First-principles data

DFT-r2SCAN predicts that InNdOSe2 in P4/nmm, #129 has a volume of 22 Å³/atom.